C40 CrSi2 [P6222], +4.5% uniaxial strain along [11-20], other dimensions held / PBEsol / energy relative to the unstrained cell: 28.14 meV/atom / uniaxial stress, positive in tension: 16.23 GPa
FeV [Pm-3m], -1% biaxial strain in the (001) plane / PBEsol / lowest optical phonon at the zone centre (negative if imaginary): 210.5 cm⁻¹
MnRu3Sn8 [P422] / MACE-MPA-0 (machine-learned potential) (remark: doubtful: the cell and its end members may not have kept one structure) / energy of mixing from MnSn2 and RuSn2 in the I4/mcm structure: -11.14 meV/atom
Cd5S2SeTe2 [No. 160] / PET-OMat-S (machine-learned potential) / bulk modulus: 42 GPa
GaAlIn2SbAs3 [No. 25] / PBEsol / energy of formation: -0.22 eV per atom
Fr2CsH3 [I4/mmm] / r2SCAN (remark: without LO-TO splitting) / top optical phonon: 582 cm⁻¹
InGa4As5 [No. 119] / PET-OMat-S (machine-learned potential) / shear modulus (Hill average): 33.04 GPa / Young's modulus (Hill average): 82.79 GPa / elastic constant C11: 105.2 GPa / elastic constant C12: 20.60 GPa / elastic constant C13: 41.01 GPa / elastic constant C33: 86.57 GPa
CaZn3SSe3 [No. 156] / PET-MAD-S 1.6 (machine-learned potential) / volume: 24.6 Å³ per atom
2H-WSe2, applied [11-20]–[0001] shear of +1.5% / r²SCAN+D3(BJ) / energy relative to the unstrained cell: 0.246 meV/atom / shear stress: 0.255 GPa
PtPd5GeSi2 [No. 38] / HSE06 / energy of formation: -0.81 eV per atom
Ti2Rh4SiGe [Cmmm], +1.5% biaxial strain in the (001) plane, other dimensions held / PBEsol / density of states within about 0.2 eV of the Fermi level: 0.463 states/eV per atom / energy relative to the unstrained cell: 10.44 meV/atom / mean in-plane stress, positive in tension: 7.866 GPa
Sr3Fe2PbO9 [P-3m1] / HSE06 / density of states within about 0.4 eV of the Fermi level: 0.067 states/eV per atom / spin polarisation near the Fermi level: 99.01 % / largest spin moment on one atom: 3.637 μB
Cd3STe2 [No. 44], biaxial ε∥ = -1%, (001) plane / PET-OMAD-S+D3(BJ) (machine-learned potential) / lowest optical phonon at the zone centre (negative if imaginary): 27.77 cm⁻¹
SrPb3O4 [I4mm] / r²SCAN+rVV10 (remark: doubtful) / hole mass (harmonic mean over directions): 2.814 m_e
Cd3Hg2Zn3S8 [No. 156], pressurized to 3 GPa / LDA / computed band gap: 0.75 eV
LaCu4In2 [I4/mmm], on the lattice of LaPd4In2 / r2SCAN / computed band gap: 0.00 eV
LaW2Ge2C [No. 123] / rev-vdW-DF2 / volume: 17.2 Å³ per atom
Zr4CO3 [No. 221] / HSE06 / energy of formation: -2.07 eV per atom
ScInGa2N4 [No. 82], at the lattice parameters of YInGa2N4 / r2SCAN / mean distance to the nearest neighbour: 2.042 Å / mean distance from the Sc site to its 4 nearest neighbours: 2.134 Å
BeZn4S4Te [No. 160], uniaxial strain ∥ [11-20]: -1.2% / HSE06 / mean transverse strain: 0.330 %
HgGa2Se4 [No. 111] / PET-OMAD-S+D3(BJ) (machine-learned potential) / energy of formation: -0.43 eV per atom
Si4CGe3 [No. 38] / PET-OMAD-S (machine-learned potential) / energy of formation: 0.22 eV per atom
BaPt3Ag2 [P6/mmm] / HSE06 / lowest optical phonon at the zone centre (negative if imaginary): 18.45 cm⁻¹
beta-Si3N4 / PET-OMat-S (machine-learned potential) / lowest optical phonon at the zone centre (negative if imaginary): 177.9 cm⁻¹